DFT results

[r²SCAN+U] Ba₄Mn₄MoO₃(PO₄)(P₂O₇)₃ (P1, no. 1) (remark: or more): lightest principal electron mass = 50.00 m_e, maximum directional electron effective mass = 50 m_e, hole effective mass in the lightest direction = 50.00 m_e, effective hole mass m_h* along the direction of largest mass = 50 m_e
[r²SCAN+rVV10] Pb₁₇BiTi₆O₃₆ (Cm, no. 8): lightest principal electron mass = 1.60 m_e, energy separation to the next conduction band at the CBM = 0.65 eV, minimum energy separation to the next conduction band for states near the CBM = 0.65 eV, magnitude of the exchange splitting of the conduction band edge = 0.00 eV, hole effective mass in the lightest direction = 4.47 m_e, splitting between the top two valence bands at the VBM = 0.06 eV
[r²SCAN] WMoAs₄Te₄ (Pmma, no. 51): lightest principal electron mass = 0.44 m_e, maximum directional electron effective mass = 0.76 m_e, energy separation to the next conduction band at the CBM = 0.31 eV, minimum energy separation to the next conduction band for states near the CBM = 0.00 eV, magnitude of the exchange splitting of the conduction band edge = 0.00 eV, hole effective mass in the lightest direction = 1.30 m_e
[r²SCAN] Y₂GeO₅ (yttrium oxyorthogermanate) (C2/c, no. 15): lightest principal electron mass = 0.45 m_e, maximum directional electron effective mass = 0.53 m_e, energy separation to the next conduction band at the CBM = 1.19 eV, minimum energy separation to the next conduction band for states near the CBM = 1.07 eV, magnitude of the exchange splitting of the conduction band edge = 0.00 eV, hole effective mass in the lightest direction = 1.49 m_e
[r²SCAN+U] Mg₃₅Mn₄GeO₄₀ (C2/m, no. 12): lightest principal electron mass = 19.55 m_e, energy separation to the next conduction band at the CBM = 0.08 eV, minimum energy separation to the next conduction band for states near the CBM = 0.00 eV, magnitude of the exchange splitting of the conduction band edge = 0.00 eV, hole effective mass in the lightest direction = 30.59 m_e, splitting between the top two valence bands at the VBM = 0.02 eV
[r²SCAN] Ag₃Zn₈AuSc₄O₁₆ (P-3m1, no. 164): lightest principal electron mass = 0.39 m_e, maximum directional electron effective mass = 0.66 m_e, energy separation to the next conduction band at the CBM = 1.24 eV, minimum energy separation to the next conduction band for states near the CBM = 1.05 eV, magnitude of the exchange splitting of the conduction band edge = 0.00 eV, hole effective mass in the lightest direction = 1.43 m_e
[a calculation of effective masses (r²SCAN on HSE06+D3's structure, without spin-orbit coupling)] (C₃AsN₃BrF₇)(C₃AsN₃F₈)₃ (P1, no. 1): lightest principal electron mass = 19.83 m_e, electron DOS mass = 11.42 m_e, energy separation to the next conduction band at the CBM = 0.08 eV, minimum energy separation to the next conduction band for states near the CBM = 0.06 eV, magnitude of the exchange splitting of the conduction band edge = 0.00 eV, valence-band DOS effective mass = 16.42 m_e
[r²SCAN] ZnGa₂SiN₄ (Pmn2₁, no. 31): lightest principal electron mass = 0.25 m_e, maximum directional electron effective mass = 0.28 m_e, energy separation to the next conduction band at the CBM = 2.36 eV, minimum energy separation to the next conduction band for states near the CBM = 2.22 eV, magnitude of the exchange splitting of the conduction band edge = 0.00 eV, hole effective mass in the lightest direction = 1.19 m_e
[r²SCAN] GdCu₁₈In₉Ga₈O₃₆ (P-3m1, no. 164): lightest principal electron mass = 0.50 m_e, maximum directional electron effective mass = 0.53 m_e, energy separation to the next conduction band at the CBM = 1.15 eV, minimum energy separation to the next conduction band for states near the CBM = 0.91 eV, magnitude of the exchange splitting of the conduction band edge = 0.00 eV, hole effective mass in the lightest direction = 3.87 m_e